First-principles data

GaAl3P4 in P-43m (at 300 K) was studied in r²SCAN, where its third- to second-order force ratio F3/F2 in percent at classical thermal displacements equals 15, its percentage contribution of four-phonon processes to the scattering of heat-carrying phonons equals 6 and its wave-like tunneling share of κL in percent equals 1.
Gd₇O₁₂ in R3̄ (at 300 K) was studied in r²SCAN, where its third- to second-order force ratio F3/F2 in percent at classical thermal displacements equals 20, its percentage contribution of four-phonon processes to the scattering of heat-carrying phonons equals 3 and its wave-like tunneling share of κL in percent equals 14.